DFT results

compound & symmetry & system & theory & remark & result \\
\hline
V$_{2}$GaC & P6$_{3}$/mmc & Ag dopant on a Ga site (Ag$_{Ga}$), 1 of 8 replaced & vdW-DF2 & - & energy of substitution 0.91 eV \\
Hf$_{3}$Ta$_{2}$S$_{2}$Se$_{8}$ & Cm & neutral Hf-site vacancy (V$_{Hf}$) (site 3 of 3), 30-atom simulation cell & rVV10 & doubtful: it relaxed to a cell whose proportions differ from the given one's by over 8% & DOS near E$_{F}$ (about ±0.4 eV) 0.272 states/eV per atom \\